| Formula | Space group | Case | Functional | Remark | Result |
|---|---|---|---|---|---|
| zinc-blende GaSb | F-43m | Sn on Sb's site | DFT-HSE06 | - | closest tin–gallium distance, charge state 0 2.59 Å; Sn displacement from the ideal lattice site, charge state 0 0.00 Å |
| YNi2B2C | I4/mmm | r2SCAN structure | PBEsol + Boltzmann transport with a constant relaxation time | the same calculation in r2SCAN missed its lab check on Hall coefficients for a constant mean free path | weak-field ordinary Hall coefficient at 295 K with the magnetic field along the a axis -1.43 ×10⁻¹⁰ m³/C; low-field ordinary Hall coefficient RH at 295 K for B ∥ c -2.25 ×10⁻¹⁰ m³/C; direction-averaged ordinary low-field Hall coefficient RH at 295 K (negative for electrons) -1.70 ×10⁻¹⁰ m³/C |
| Co2Al9 | P21/c | - | RPBE//rev-vdW-DF2 | not checked against measurements | ΔGf(200 °C), harmonic approximation -0.292 eV per atom; ΔGf(300 °C), harmonic approximation -0.288 eV per atom; ΔGf(400 °C), harmonic approximation -0.284 eV per atom |
| interstitial H near the interface of pseudomorphic Si on Si0.75Ge0.25(001) | - | 1.3 Å into the Si from interface 1, bonded to 2 Si at charge +1, bonded to 1 Si at charge -1 | DFT-HSE06 | one site in one model; this method missed its lab check | effective electron correlation energy, U_eff, of the defect in charge state 0 -0.24 eV |
| gaseous CdH2⁻ | - | doublet, anion of: cadmium dihydride | ωB97X-D3(BJ) | the ion is at best metastable | harmonic vibrational frequency of mode 1 of 3 (ascending order) 304 1/cm; harmonic vibrational frequency of mode 2 of 3 (ascending order) 1471 1/cm; harmonic vibrational frequency of mode 3 of 3 (ascending order) 1493 1/cm |
| otherwise hydrogen-terminated Si(001) 2x1 surface | - | reaction B2H6(g) → BH3* + BH3(g) (dissociative adsorption; one BH3 stays on the Ga atom) at the two atoms of one dimer (bare Si and bare Ga), 2.36 nm² cell | rev-vdW-DF2//r²SCAN+rVV10 | r2SCAN+rVV10 missed its lab check on barriers; the products lie above the transition state; the saddle covers only part of the step | activation barrier from the adsorbed state 0.36 eV; TS energy vs. separated reactants 0.02 eV; overall energy barrier including desorption (largest rise from any state to a later one) 0.75 eV |
| gaseous Fe(C6H6)⁻ | - | quartet, anion of: (benzene)iron | ωB97M-V//ωB97X-D3(BJ) | the doublet is spin-contaminated, so the true gap may differ much; a ground state's spin is unsure; spin-contaminated | doublet-state electronic energy with respect to the quartet state 0.14 eV |
| F on N's site in a stack of monoclinic HfO2(010) between TiN(001) electrodes with 3.7 more O per nm² | - | in the electrode's outer plane at interface 1, at a site bonded to 5 Ti, 9.4×10¹³ per cm² | DFT-PBEsol | one site in one model; not checked against measurements | E_f(EF,electrode) relative to molecular F2 and molecular N2 -1.96 eV |
| amorphous Si52N56H16 (a model of Si-rich SiN:H at 13 at.% H concentration) | - | reaction Si-H + H2O → Si-OH + H2 of one molecule with one Si-H bond, at one 1.48 Å bond picked as typical, with the attacked Si bonded to 1 H, 2 N and 1 Si, and the leaving H to 1 Si, with the molecule beside it, before it reacts | r²SCAN+rVV10 | the glass is a bond-switching model | atoms-in-molecules (AIM) charge on the Si undergoing attack 2.04 e; net Bader charge on the departing H -0.66 e; Bader charge on the O atom of the molecule -1.28 e; net atomic charge of the transferred H from Bader analysis 0.61 e |
| pristine (100) surface of TiN | - | reaction RuO4 → RuO3* + O* at a full inhibitor layer of butanal (bound by butanal → C4H7O* + ½ H2; 5.6 per nm²), 1.78 nm² cell | r²SCAN+rVV10 | not checked against measurements; a higher saddle may lie on the way; from a constrained structure, not a true saddle; its electronic state is in doubt; the inhibitors move aside, over an unknown barrier; the top may be a constrained point on the way into the layer | apparent activation energy relative to the separated reactants -0.29 eV; ΔETS = ETS(with inhibitor) − ETS(without inhibitor), best site on each surface 6.69 eV |
| elementary reaction TaNI4* + H* → TaNI3* + HI* on ε-TaN(10-11) with N termination | - | - | RPBE//rev-vdW-DF2 | this method puts whole depositions too far uphill | reaction energy at infinite separation of the adsorbed species 1.29 eV |
| Si(100)-(2×1):Cl with one Cl per dimer atom | - | etch step (*Ge)2(*SiCl)SiCl + HCl(g) → (*Ge)(*SiCl)SiCl2 + *GeH (HCl breaking the Si-Ge back bond; Ge in place of two of the site's Si neighbours), 1.18 nm² cell | r²SCAN+rVV10 | its k-points omit Γ, so the gap may be too wide | theoretical energy gap Eg of the thin slab with its surface states prior to the reaction 1.51 eV; theoretical E_gap (thin slab, incl. surface states, TS) 1.49 eV; theoretical gap between the highest occupied and lowest unoccupied levels of the thin slab with adsorbed products, including surface states 1.58 eV |
| RuAl (CsCl prototype), Σ5 (310)[001] symmetric tilt GB, Zn on Ru site | - | substituting for Ru 1.2 Å from the boundary plane, one solute atom per 0.84 nm² | DFT-r2SCAN | not checked against measurements | segregation energy relative to a substitutional site in bulk RuAl (negative = favorable segregation) 0.48 eV |
| free-standing α-Al2O3(01-12) thin film (corundum, R-3c, 6 cation layers) | - | indexed on a 4.8 × 4.8 × 13.0 Å cell, bare | r²SCAN on r²SCAN+rVV10 geometries | not checked against measurements | surface energy (mean of both faces) 1.96 J/m²; energy relative to the bulk α (corundum, R-3c) phase 495.3 meV per cation; magnitude of the vacuum-level step across the film 0.01 eV |
| gas-phase reaction Fe(CO)4 → Fe(CO)3 + CO | - | - | r²SCAN-D4//PBE0-D3(BJ) | this method missed its lab check; a ground state's spin is unsure | bond dissociation enthalpy at 298 K 164.9 kJ mol⁻¹ |
| porous OSG (SiCOH) with CH3/Si = 2/3 (Si27C18O45H54 cell) | - | one HCl molecule, at one cell's bottleneck, centred 3.06 Å from the nearest atom of the undisturbed glass, closest contact H to H 2.10 Å | PBE0-D3(BJ) on r²SCAN+rVV10 geometries | not checked against measurements; the glass is a bond-switching model; a lower path may be missing; the top is approximate, as no saddle converged | percolation barrier for permeation through the glass, measured from the free gas -0.26 eV; migration barrier from the lowest-energy site to the highest saddle point on the most favorable path through the glass 0.20 eV |
| gaseous Zn4(C6H10NO2)4(Me)4 (C6H10NO2 has SMILES O=C([O-])N1CCCCC1) | - | from the crystal with space group P42/n, 2 formula units per primitive cell | rev-vdW-DF2 | - | electric dipole moment 2.20 D; mean r(Zn–O) 2.073 Å; mean r(Zn–C) 1.956 Å |
| SnHBr + H channel of gas-phase SnH2Br dissociation | - | - | PBE0-D3(BJ)//ωB97X-D3(BJ) | not checked against measurements | dissociation energy at 0 K 1.58 eV |
| alpha-quartz silica | P3221, trigonal | Cu-S pair (Cu_i–S_O), charge +1, atom: Si with 3 O at 1.59 to 1.64 Å and 1 S at 2.13 Å, 2.1 Å from the defect | r²SCAN ΔSCF | such values missed their lab check; the frozen core may make Si's shifts 10 to 20% too large | Si 2p XPS chemical shift relative to the defect-free host 0.84 eV; Si 2p initial-state CLS vs. defect-free bulk 1.31 eV; core-hole screening component of the silicon 2p XPS chemical shift vs. the defect-free crystal -0.47 eV |
| amorphous HfO2 with 6.7 OH per nm² | - | reaction Hf(NMe2)4 → HfC8H24N4(H)* (in which the surface's O-H bond parts, with what it took from the surface in brackets; Hf(NMe2)4 = tetrakis(dimethylamido)hafnium) at a full inhibitor layer of methoxytrimethylsilane (bound by SiMe3(OMe) + H* → SiC3H9* + CH4O; 2.5 per nm²), 1.19 nm² cell | r²SCAN+rVV10 | an unconfirmed saddle; one patch of a glass that a learned potential made | Bader net atomic charge of the reacting O at the saddle point -1.32 e; Bader net atomic charge of the reacting H at the saddle point 0.58 e; Bader net atomic charge of the reacting N at the saddle point -1.21 e |
| BBr3 on the (110) surface of tungsten | - | - | r²SCAN+rVV10//rev-vdW-DF2 | the same calculation in rev-vdW-DF2 missed its lab check on binding energies; some starts fell apart, so it may be short-lived | harmonic free energy of adsorption at 10 Pa and 200 °C 0.31 eV; harmonic free energy of adsorption at 10 Pa and 300 °C 0.57 eV; harmonic free energy of adsorption at 10 Pa and 400 °C 0.81 eV |
| F⁻ + Ir(CO)2⁺ ion-pair channel of gas-phase IrF(CO)2 under electron impact | - | - | CCSD(T)//ωB97X-D3(BJ) | not checked against measurements; a ground state's spin is unsure | thermodynamic threshold energy at 0 K 9.82 eV |
| β-Ga2O3 | C2/m | interstitial Ga, charge +2, spin 1/2, about Cs symmetry, nucleus: O with 3 Ga at 1.82 to 1.84 Å, 1.82 Å from the atom with the most spin | DD-PBE0 on HSE06 geometries | this charge is never the stable one | ¹⁷O isotropic hyperfine coupling constant -86.9 MHz; anisotropic part b of the ¹⁷O hyperfine interaction (A∥ = a_iso + 2b) -8.09 MHz; ¹⁷O CQ 6.13 MHz; Voronoi atomic spin population ρ 0.057 electrons |
| amorphous indium-zinc oxide (1:2 In:Zn) | - | Zn atom (neighbours O at 1.91, 1.92 and 1.95 Å; nearest metal In at 2.84 Å; 1.73 Å from the defect) at an O vacancy (charge +1; the missing O was bonded to 2 In and 1 Zn; nearest metals Zn at 1.7 Å, In at 1.8 Å, In at 2.3 Å, In at 3.3 Å and Zn at 3.6 Å) | DFT-r2SCAN | a learned potential made the glass; this form is never the stable one in HSE06 | site-projected s spin magnetisation (PAW sphere) 0.028 electrons; spin-up minus spin-down p occupancy of the atom's PAW sphere 0.048 electrons; d spin density integrated over the atom's PAW sphere 0.013 electrons |
| gas-phase ligand exchange WH2Cp2 + Al(CH3)2Cl → WHCp2Cl + AlH(CH3)2 | - | - | ωB97X-D3(BJ) | - | 298 K reaction entropy at 1 bar 1.5 J/(mol K); zero-point energy correction to the reaction enthalpy -3.3 kJ mol⁻¹ |
| reaction Ru(cymene)(tmm)* + O* → Ru(CH2C(CH)CH2)(cymene)* + OH* on Ru(0001) | - | cymene: p-cymene, tmm: trimethylenemethane | optB88-vdW//rev-vdW-DF2 | the same calculation in rev-vdW-DF2 missed its lab check | activation energy relative to the separately adsorbed reactants 1.22 eV |
| reaction CNH* → NH* + C* on Mo/Si-terminated tetragonal MoSi2(110) | - | - | RPBE//rev-vdW-DF2 | - | ETS − EIS, with the adsorbed reactant as initial state 1.29 eV |
| O_i in a-In-Zn-O (In:Zn = 1:1) | - | charge -1, with O bonded to Zn at 2.01 Å, In at 2.25 Å, In at 2.30 Å, Zn at 2.32 Å | DFT-r2SCAN | a learned potential made the glass | Bader partial charge on that oxygen -1.09 e |
| the gas-phase reaction InMe2(OtBu) → InMe2 + OtBu | - | - | a collision-limit estimate on ωB97M(2)//PBE0-D3(BJ) | not checked against measurements | upper limit of log10 k∞ (k∞ in s⁻¹) at 200 °C -18.8; upper limit of log10 k∞ (k∞ in s⁻¹) at 300 °C -12.1; upper limit of log10 k∞ (k∞ in s⁻¹) at 400 °C -7.4 |
| underdense amorphous InGaZnO4 of density 5.53 g/cm³ | - | O atom (bonded to 3 Ga; to 1 In and 3 Ga without the defect; 3.71 Å from the defect) at an O vacancy holding one H (charge +1; as H on metal; the missing O was bonded to 3 Ga and 1 Zn; nearest metals Ga at 2.1 Å, Zn at 2.2 Å, Ga at 2.4 Å, Ga at 2.5 Å and Ga at 3.1 Å) | HSE06 on r²SCAN geometries | such values missed their lab check; a learned potential made the glass; the structure isn't a minimum in HSE06 | NQCC C_Q for ¹⁷O 4.87 MHz |
| Cr-doped Cu(100) with 0.25 ML Cr substituted in the surface layer | - | - | DFT-PBEsol | the added element's arrangement is assumed | work function Φ 4.46 eV |
| gas-phase dissociative ionization e⁻ + ZrF4(NCMe) → ZrF4 + MeCN⁺ + 2 e⁻ | - | NCMe: acetonitrile | r²SCAN-D4//ωB97X-D3(BJ) | not checked against measurements | thermodynamic threshold energy at 0 K 12.43 eV |